formula; symmetry; case; theory; result
monoclinic MoS₂; P2₁/m; -; LAK; density of states N(E) averaged over approximately EF ± 0.4 eV 0.279 states/eV per atom
tetragonal Zn₈Mn₄La; I4/mmm; -; PW91; "density of states N(E) averaged over approximately EF ± 0.4 eV 0.858 states/eV per atom; spin polarization ratio near the Fermi energy -29.88 %; maximum local spin moment 2.623 μ_B"
orthorhombic Tl₅Th₃; Cmcm; biaxially strained by -0.5% in the (001) plane; DFT-r2SCAN; "density of states N(E) averaged over approximately EF ± 0.4 eV 0.553 states/eV per atom; E_strain 0.635 meV per atom; average in-plane stress (tensile positive) -0.676 GPa"
hexagonal InLiC₁₂; P6/mmm; -; DFT-PBEsol; density of states N(E) averaged over approximately EF ± 0.4 eV 0.235 states/eV per atom
orthorhombic Al₇Cu₄CoIr₄; Cmm2; biaxially strained by -0.75% in the (100) plane; DFT (LDA); "density of states N(E) averaged over approximately EF ± 0.4 eV 0.440 states/eV per atom; spin polarization ratio near the Fermi energy -35.93 %; maximum local spin moment 1.388 μ_B; E_strain 1.720 meV per atom; average in-plane stress (tensile positive) -2.783 GPa"
monoclinic Ti₃O₅; C2/m; biaxially strained by +0.5% in the (100) plane; DFT-PBE; density of states N(E) averaged over approximately EF ± 0.4 eV 0.406 states/eV per atom
TiVO4; Pmc21; -; DFT-PBEsol; "density of states N(E) averaged over approximately EF ± 0.4 eV 0.250 states/eV per atom; spin polarization ratio near the Fermi energy 64.35 %; maximum local spin moment 0.701 μ_B"
cubic Co₂NiSe₄; Fd3̄m; -; DFT-PBE; density of states N(E) averaged over approximately EF ± 0.4 eV 0.535 states/eV per atom